amorphous SiO2 with 4.1 OH per nm², reaction O-H* + HfCp(NMe2)3 → O-Hf(C5H5)(NMe2)2* + HNMe2 (HfCp(NMe2)3 = (cyclopentadienyl)tris(dimethylamido)hafnium), 1.45 nm² cell, gas at 10 Pa | transition-state theory on optB88-vdW//r²SCAN+rVV10 (remark: r2SCAN+rVV10 missed its lab check on sticking probabilities; one patch of a glass that a learned potential made; the slab has a lower form) | log₁₀ of the net reaction rate per surface site (s⁻¹) at 150 °C, side reactions ignored 4.1 | log₁₀ of the net reaction rate per surface site (s⁻¹) at 250 °C, side reactions ignored 4.1 | log₁₀ of the net reaction rate per surface site (s⁻¹) at 350 °C, side reactions ignored 4.0 | log₁₀ of the net reaction rate per surface site (s⁻¹) at 450 °C, side reactions ignored 4.0
NH2/NH-terminated amorphous Si3N4 (4.3 NH2/nm², 4.3 NH/nm²), reaction N-[C3H7Cl2Si]* + MoO2Cl2 → N-MoOCl2(O[C3H7Cl2Si])* at a full inhibitor layer of trichloro(propyl)silane (bound by Si(nPr)Cl3 + H* → SiC3H7Cl2* + HCl; 2.6 per nm²), less one molecule per cell,, 1.16 nm² cell, gas at 10 Pa | transition-state theory on HSE06-D3(BJ)//r²SCAN+rVV10 (remark: not checked against measurements; an unconfirmed saddle; its edge-sharing tetrahedra may be unusually reactive; one patch of a glass that a learned potential made; the product can fall back, so it assumes a further step that takes 1 s; the slab has a lower form; with estimated vibrations) | log₁₀ of the net reaction rate per surface site (s⁻¹) at 250 °C, side reactions ignored -13.5 | log₁₀ of the net reaction rate per surface site (s⁻¹) at 400 °C, side reactions ignored -10.6 | log₁₀ of the net reaction rate per surface site (s⁻¹) at 550 °C, side reactions ignored -10.4
bare Ru(0001) surface, reaction Ti(NMe2)4 → Ti(NMe2)3* + NMe2* (Ti(NMe2)4 = tetrakis(dimethylamido)titanium), 1.01 nm² cell, gas at 10 Pa | transition-state theory on rev-vdW-DF2//r²SCAN+rVV10 (remark: this method missed its lab check on sticking probabilities; crowded by its periodic images; the product can fall back, so it assumes a further step that takes 1 s; with estimated vibrations) | log₁₀ of the net reaction rate per surface site (s⁻¹) at 150 °C, side reactions ignored -3.7 | log₁₀ of the net reaction rate per surface site (s⁻¹) at 250 °C, side reactions ignored -3.1 | log₁₀ of the net reaction rate per surface site (s⁻¹) at 350 °C, side reactions ignored -2.7 | log₁₀ of the net reaction rate per surface site (s⁻¹) at 450 °C, side reactions ignored -2.4